DFT-PBEsol run on YInO3 (P63cm), W substituting for Y (site 2 of 2), 1 in 6 finished: unit-cell parameter a = 6.180 Å, c-axis length = 12.47 Å, doped-site bond distance d_avg, averaged over the 7 nearest neighbours = 2.231 Å, change in average atomic volume = -0.879 %
DFT-PBEsol run on monoclinic Cs₅F₄Cl (No. 12), neutral hydrogen interstitial, simulation box of 30 atoms (remark: doubtful: the moment doesn't fit the electron count, so bands are partly filled on this k-mesh) finished: calculated width of the largest electronic gap close to EF = 4.658 eV, calculated E_LUMO − E_HOMO = 0.000 eV
DFT-PBEsol run on tetragonal BeNaP (No. 129) (remark: without LO-TO splitting) finished: maximum zone-center phonon frequency (no LO-TO splitting) = 592 cm^-1
r²SCAN+D3(BJ)-ATM run on tetragonal Cu₃YSr₂O₆(101) slab (No. 123), film thickness 10.7 Å (remark: doubtful: it includes the strain energy of another functional's geometry) finished: surface energy σ = 1.15 J m⁻²
r²SCAN-L run on tetragonal Pt₈Hf (No. 139), neutral vacant platinum site (next to 1 Hf and 11 Pt), Pt-rich case, periodic cell with 27 atoms (remark: doubtful: it includes the strain energy of another functional's geometry) finished: formation enthalpy = 1.15 eV
PET-OMAD-S (machine-learned potential) run on monoclinic Al₂Zn₉Y₃ (No. 12), lead replacing aluminum, substitution level 1/4 finished: substitution energy = 0.70 eV
MACE-MPA-0 (machine-learned potential) run on Zn3Al (P4/mmm), (110) surface, 7.8 Å film finished: surface energy σ = 0.72 J m⁻²
DFT-PBEsol run on monoclinic PbHfCa₂O₆ (No. 14) finished: me* = 0.57 m0
DFT-HSE06 run on rhombohedral LuLaO₃(10-11) slab (No. 148), film thickness 9.6 Å finished: surface energy σ = 1.28 J m⁻²
DFT-r2SCAN run on triclinic AlIn₅PSb₅ (No. 1), neutral oxygen interstitial, 36-atom cell, chemical potentials of the pure elements finished: formation enthalpy = -2.32 eV
AM05 run on monoclinic Cd₂MgTe₃ (No. 9), silver replacing cadmium (site 2 of 2), substitution level 1/12 (remark: doubtful: it includes the strain energy of another functional's geometry) finished: substitution energy = 1.50 eV
HSE06@PBE run on theta-Al₂O₃ finished: calculated Eg = 6.59 eV [measured: band gap = 7.4 eV (θ)]